DFT results

Task: estimate the RPBE//rev-vdW-DF2 result for the reaction Ru(C2H5)Cp(CO)2* → Ru(C2H5)(CO)2* + (Cp)* on Ru(0001) precovered with 7.5 H per nm² (slab cell with a surface area of 1.59 nm²) (remark: DFT didn't follow the whole path).
Answer: Ea from the adsorbed reactant 0.69 eV and Ea,app (from the gas-phase reactant) 0.65 eV

Task: estimate the RPBE//rev-vdW-DF2 result for the H-transfer step from adsorbed CH2C(O)CHC(CH)O to the Mo(111) surface, CH2C(O)CHC(CH)O* → CH2C(O)CHC(C)O* + H*.
Answer: Ea from the adsorbed reactant 0.54 eV